First-principles data

Compound	System	Theory	Calculated absorption onset relative to the band gap with spin–orbit coupling [eV]	Polarization anisotropy of the absorption onset with spin-orbit coupling [eV]	Absorption coefficient α at λ = 589 nm (SOC included) [per μm]	Maximum theoretical photovoltaic efficiency of a 500 nm thick absorber layer including spin-orbit coupling [%]	Refractive index at 589 nm including spin-orbit coupling	Optical birefringence at λ = 589 nm with spin-orbit interaction
BIBO (BiB<sub>3</sub>O<sub>6</sub>)	gap: HSE06, wavelength: 589, thickness: 500	an independent-particle absorption spectrum with spin-orbit coupling (PBE, with HSE06's shift)	0.33	0.05	0.00	0.0	1.90	0.165